{"compound": "V₃Mo₂Cr₂", "space_group": "C2/m, monoclinic", "method": "r2SCAN", "volume per atom [Å3/atom]": 13.8}
{"compound": "Ni₅Te₄", "space_group": "I4/m, tetragonal", "method": "r2SCAN", "volume per atom [Å3/atom]": 18.2}
{"compound": "Zr₂V₂C₃", "space_group": "C2/m, monoclinic", "method": "r2SCAN", "volume per atom [Å3/atom]": 12.4}
{"compound": "NaEuHfNbO6", "space_group": "F-43m", "method": "r2SCAN", "volume per atom [Å3/atom]": 13.1}